Calculated properties

PBEsol run on TaNbN (No. 157), neutral Nᵢ defect, 27-atom supercell, referenced to the pure elements finished: ΔE_f = -1.57 eV
LDA run on LiGaS₂ (No. 33), neutral Li_S defect (site 1 of 2), 32-atom supercell, referenced to the pure elements (remark: doubtful: it includes the strain energy of another functional's geometry) finished: ΔE_f = 2.38 eV
PBEsol run on ZrSiTe (No. 129), neutral Si_Te defect, 24-atom supercell, referenced to the pure elements finished: ΔE_f = 1.30 eV
revTPSS run on HfSn3O8 (Pmmm), neutral Sn vacancy (site 3 of 3), 24-atom cell, from the pure elements (remark: doubtful: it includes the strain energy of another functional's geometry) finished: ΔE_f = 12.84 eV
PET-MAD-S 1.6+D3(BJ) (machine-learned potential) run on Sn2S3Se (P3m1), neutral S-on-Sn antisite (site 2 of 4), 36-atom cell, from the pure elements finished: ΔE_f = 2.66 eV
r2SCAN run on LiAlSn₂O₆ (No. 146), neutral Li_Sn defect (site 1 of 2), 40-atom supercell, referenced to the pure elements (remark: doubtful: it includes the strain energy of another functional's geometry) finished: ΔE_f = 6.59 eV
MACE-MPA-0 (machine-learned potential) run on TiTaMo2Si8 (C222), neutral H interstitial, 24-atom cell, from the pure elements finished: ΔE_f = 0.87 eV
rev-vdW-DF2 run on SnPtSe4 (P-3m1), neutral Se vacancy (next to 3 Sn), 24-atom cell, from the pure elements (remark: doubtful: it includes the strain energy of another functional's geometry) finished: ΔE_f = 1.02 eV
PET-OMat-S (machine-learned potential) run on SiGe (No. 44), neutral v_Si defect (site 4 of 5), 50-atom cell, Ge-rich growth conditions finished: ΔE_f = 3.12 eV
PBEsol run on Mg₃ZnO₄ (No. 221), neutral v_Mg defect, 32-atom supercell, referenced to the pure elements finished: ΔE_f = 7.55 eV
PBEsol run on LaYAl2O6 (R32), neutral Y-on-La antisite, 40-atom cell, from the pure elements finished: ΔE_f = 0.02 eV
PBE+D3(BJ) run on TiSnS₄ (No. 164), neutral S_Sn defect, 24-atom supercell, referenced to the pure elements finished: ΔE_f = 2.47 eV